Q: What does PBE give for the (11-20) face of MgZn3S3Se (R3m) (t_film = 9.9 Å)?
A: The electron affinity is 3.61 eV.

Q: What does PBEsol+D3 give for a (11-20) film of B2NP (around 7 Å in thickness, indices relative to the ordered structure's axes, outermost P exchanged for As)?
A: The electron affinity is 4.61 eV.

Q: What does PBE give for the (11-20) surface of GeSi2C2Sn (P3m1) (7.1 Å film)?
A: The electron affinity is 4.20 eV.

Q: What does PBE give for a sheet of matlockite-type calcium hydride bromide (1 monolayer)?
A: The electron affinity is 2.76 eV.

Q: What does LDA give for a sheet of SnSb2Se2Te2 (R3m) (1 layer) (remark: doubtful)?
A: The electron affinity is 4.91 eV.

Task: estimate the PBE result for the (10-10) face of CsInI2 (P-3m1) (t_film = 13.4 Å).
Answer: electron affinity 2.65 eV

Q: What does HSE06@PBE give for the (001) face of elemental silicon (slab thickness 16.3 Å, H-passivated)?
A: The electron affinity is 3.67 eV.

Q: What does optB88-vdW give for the (100) face of GeSiO4 (P-421m) (t_film = 8.5 Å)?
A: The electron affinity is 5.46 eV.

Q: What does r2SCAN give for the (11-20) surface of KO3Br (R3m) (11.8 Å film)?
A: The electron affinity is 2.18 eV.

Q: What does PBE give for the (10-10) face of w-boron nitride (P63mc) (t_film = 6.6 Å)?
A: The electron affinity is 1.27 eV.
In experiments on BN (cubic, F-43m), the electron affinity is -0.3 eV.

Task: estimate the PBE+D3(BJ) result for the (0001) face of elemental tin (P63/mmc) (slab thickness 3.8 Å, H-passivated).
Answer: electron affinity 4.35 eV

Q: What does PBEsol give for a sheet of 3R-WS2 (R3m) (3 layers) (remark: doubtful)?
A: The electron affinity is 3.78 eV.

Q: What does TPSS give for the (0001) face of SiSn (P63/mmc) (slab thickness 6.9 Å, H-passivated)?
A: The electron affinity is 3.94 eV.

Q: What does PBE give for the (001) face of Hg2P3Cl (C2/c) (t_film = 7.5 Å) (remark: doubtful: a missing or small moment may come from starting with too little spin, or none)?
A: The electron affinity is 5.13 eV.

Q: What does HSE06@PBE give for a sheet of Ge2CO2 (I-4m2) (3-layer)?
A: The electron affinity is 5.62 eV.

Task: estimate the r²SCAN+rVV10 result for a sheet of 4H-tin(IV) sulfide (5-layer) (remark: doubtful).
Answer: electron affinity 5.38 eV
Experimentally, SnS2 (P-3m1) has an electron affinity of 4.16 eV (single crystal, 300 K, slight surface contamination, possible band bending, XPS and IPES).